Calculated properties

Crystal; Symmetry; Case; Method; Mean outward shift of the defect site's first shell of neighbours [Å]; Largest shift of a host atom [Å]
orthorhombic ordered Ge0.5Si0.5O2; Cmmm; neutral point defect Ge_Si, supercell of 24 atoms; GGA-PBEsol; 0.066; 0.081
trigonal ordered ZnS0.5Se0.5; P3m1; neutral point defect V_Zn (next to 3 S and 1 Se), (0001)-oriented, in-plane biaxial strain of +1%, supercell size 36 atoms; GGA-PBE; 0.001; 0.160
Cd4Te3Se; R3m; neutral Cd vacancy (site 1 of 2), under -3% of biaxial strain in the (111) plane, 32-atom cell; DFT-LDA; -0.345; 0.402
Hf4CNS2; P-3m1; neutral N vacancy, 32-atom cell; GGA-PBE; 0.012; 0.032
trigonal ordered In0.25Ga0.75Te0.5Se0.5; P3m1; neutral point defect Ga_Te (site 1 of 2), supercell of 32 atoms; PBE+D3(BJ); 0.027; 0.079
Al2ZnO4 spinel; Fd-3m; neutral point defect V_Zn, supercell of 28 atoms; GGA-PBE; 0.095; 0.100
Hg4SeS3; P-43m; neutral Hg vacancy, 32-atom cell; GGA-PBEsol; -0.207; 0.363
trigonal SiAl2; P-3m1; neutral point defect Al_Si, supercell of 27 atoms; GGA-PBE; -0.012; 0.057
Ga3Se2S; Cm; neutral Se vacancy (site 3 of 4), 36-atom cell; PBE+D3(BJ); -0.292; 0.365
rock-salt LaSe; Fm-3m; neutral point defect V_La, supercell of 32 atoms; DFT-LDA; -0.035; 0.035
trigonal ordered Ga0.5Al0.5N; P3m1; neutral point defect V_N (next to 1 Al and 3 Ga), (0001)-oriented, in-plane biaxial strain of +0.5%, supercell size 36 atoms; GGA-PBEsol; -0.064; 0.093
alpha-Ga4GeO8; -; neutral point defect V_Ga (6-fold site), supercell of 26 atoms; GGA-PBEsol; 0.147; 0.304
ZnAl6SnN8; Pm; neutral N vacancy (site 2 of 6), 32-atom cell; GGA-PBE; 0.052; 0.131
trigonal GaInBAs3; P3m1; neutral point defect Ga_In, supercell of 24 atoms; GGA-PBE; -0.118; 0.198
delta-Ni2Al3; P-3m1; neutral point defect V_Ni, supercell of 30 atoms; GGA-PBEsol; -0.004; 0.081
Ge2As2Te5; P-3m1; neutral Ge-on-As antisite, 36-atom cell; rev-vdW-DF2; 0.033; 0.133
rhombohedral BiNaAsBr; R3m; neutral point defect V_Br, supercell of 28 atoms; r2SCAN+D3(BJ); 0.134; 0.171
tetragonal Hf2MgCaP4; P4/mmm; neutral point defect V_Ca, supercell of 32 atoms; GGA-PBE; -0.145; 0.196
rhombohedral ordered Ge0.7Si0.3; R3m; neutral point defect V_Ge (site 5 of 7), supercell of 40 atoms; GGA-PBE; -0.243; 0.433
trigonal Pb2SnCGe2; P3m1; neutral point defect V_Ge (next to 4 Pb), supercell of 24 atoms; GGA-PBE; -0.390; 0.462
rhombohedral ordered Mg0.5Zn0.5O; R-3m; neutral point defect V_Mg, supercell of 32 atoms; GGA-PBE; 0.139; 0.168
B1 PbS; -; neutral point defect V_Pb, supercell of 32 atoms; GGA-PBE; 0.072; 0.077
GaSb-I; -; neutral point defect V_Ga, supercell of 32 atoms; GGA-PBEsol; -0.404; 0.404
Sc2AsPO8; I-4m2; neutral Sc vacancy (site 1 of 2), 36-atom cell; r²SCAN; 0.108; 0.125